First-principles data

AuSb<sub>3</sub>O<sub>6</sub> in P2/m (on the lattice of AuBi3O6) was studied in r2SCAN meta-GGA, where its Debye temperature from elastic wave velocities equals 239.9 K.
Cs<sub>6</sub>H<sub>2</sub>ClF<sub>3</sub> in Cm was studied in HSE06 hybrid DFT, where its Debye temperature from elastic wave velocities equals 145.5 K.
ScGaGe in Cmcm was studied in HSE06 hybrid DFT, where its Debye temperature from elastic wave velocities equals 341.1 K.
Sr<sub>2</sub>CoAl in R3m was studied in DFT (PBEsol), where its Debye temperature from elastic wave velocities equals 156.3 K.
Within DFT (PBEsol), HfMo5 in Cmmm (on the lattice of VMo5) is found to have a Debye temperature from elastic wave velocities of 442.0 K.
La2ZrN2Se2 in I4/mmm was studied in DFT (PBEsol), where its Debye temperature from elastic wave velocities equals 377.9 K.
Within r2SCAN meta-GGA, MgHg<sub>2</sub>Zn<sub>2</sub>Se<sub>5</sub> in R3m is found to have a Debye temperature from elastic wave velocities of 196.3 K.
Within DFT (PBEsol), Ta<sub>2</sub>Au in C2/m is found to have a Debye temperature from elastic wave velocities of 248.1 K.
Ti<sub>2</sub>TaVGe<sub>2</sub> in Immm was studied in DFT (PBEsol), where its Debye temperature from elastic wave velocities equals 395.2 K.
SrVO<sub>3</sub> in P2<sub>1</sub>/m was studied in DFT (PBEsol), where its Debye temperature from elastic wave velocities equals 416.8 K.
Within r2SCAN meta-GGA, Mg2Cd3S3Te2 in R3m is found to have a Debye temperature from elastic wave velocities of 212.3 K.
Within r2SCAN meta-GGA, Cd<sub>2</sub>Be<sub>2</sub>SeTe<sub>3</sub> in P3m1 is found to have a Debye temperature from elastic wave velocities of 205.6 K.
ScInAl2O6 in Cm was studied in DFT (PBEsol), where its Debye temperature from elastic wave velocities equals 450.9 K.
MgCdZnSe<sub>3</sub> in P6<sub>3</sub>mc (at 6 GPa) was studied in DFT (PBEsol), where its Debye temperature from elastic wave velocities equals 180.5 K.
Within r2SCAN meta-GGA, Fr<sub>4</sub>CdP<sub>2</sub> in R-3m is found to have a Debye temperature from elastic wave velocities of 93.91 K.
Ti<sub>3</sub>ZrBi<sub>2</sub>P<sub>2</sub> in P-3m1 (P3m1 order with 4% unlike pairs) was studied in DFT (PBEsol), where its Debye temperature from elastic wave velocities equals 351.7 K.
VTiAs<sub>2</sub> in Pmc2<sub>1</sub> (on the lattice of VCrAs2) was studied in r2SCAN meta-GGA, where its Debye temperature from elastic wave velocities equals 521.7 K.
ZrB in Pnma (on the lattice of TiB) was studied in HSE06 hybrid DFT, where its Debye temperature from elastic wave velocities equals 772.9 K.
GaInAl2N4 in C2/m was studied in DFT (PBEsol), where its Debye temperature from elastic wave velocities equals 746.1 K.
Within DFT (PBEsol), CaLa<sub>3</sub>Se<sub>4</sub> in Cmmm is found to have a Debye temperature from elastic wave velocities of 271.8 K.
Within DFT (PBEsol), Sr<sub>4</sub>SiGe<sub>3</sub> in Cm is found to have a Debye temperature from elastic wave velocities of 282.7 K.
Sr<sub>3</sub>NbN<sub>3</sub> in Cmcm was studied in r2SCAN meta-GGA, where its Debye temperature from elastic wave velocities equals 351.2 K.
Within r2SCAN meta-GGA, SrPbIn2Al2Te8 in P422 is found to have a Debye temperature from elastic wave velocities of 164.9 K.
HfTa<sub>3</sub>SiC<sub>2</sub> in Cmcm was studied in DFT (PBEsol), where its Debye temperature from elastic wave velocities equals 407.3 K.
Within DFT (PBEsol), MoNbAs<sub>3</sub> in C2/m is found to have a Debye temperature from elastic wave velocities of 366.1 K.
Within DFT (PBEsol), Pd<sub>3</sub>IrGe<sub>4</sub> in C2/m is found to have a Debye temperature from elastic wave velocities of 270.4 K.
Lu<sub>2</sub>ZnGe<sub>2</sub> in Immm was studied in DFT (PBEsol), where its Debye temperature from elastic wave velocities equals 275.7 K.
Within DFT (PBEsol), Li2MgCdN2 in R3m is found to have a Debye temperature from elastic wave velocities of 530.7 K.
Within HSE06 hybrid DFT, MoCu2Al in P4/mmm is found to have a Debye temperature from elastic wave velocities of 464.7 K.
Within DFT (PBEsol), KNa<sub>3</sub>I<sub>4</sub> in Cmmm is found to have a Debye temperature from elastic wave velocities of 151.3 K.
Within DFT (PBEsol), Y4CoCuPd in P2/m is found to have a Debye temperature from elastic wave velocities of 246.1 K.
Within DFT (PBEsol), V<sub>4</sub>CoNi<sub>3</sub>Si<sub>4</sub> in Pmm2 is found to have a Debye temperature from elastic wave velocities of 479.3 K.